r2SCAN+rVV10 predicts that the reaction Ta-N + HBr → Ta-Br + H-N of one molecule with one Ta-N bond in a-Ta3N5 (at one 2.04 Å bond picked as typical, with the attacked Ta bonded to 5 N, and the leaving N to 4 Ta at angles of 97°, 98° and 140° to the bond, in the product) (remark: a learned potential made the glass; other bonds change too; the molecule splits at another bond first; the attacked bond doesn't fully break) has a Bader charge of the attacked Ta of 2.49 e, a Bader charge of the leaving N of -1.57 e, a Bader charge of the molecule's Br of -0.52 e and a Bader charge of the transferred H of 0.40 e.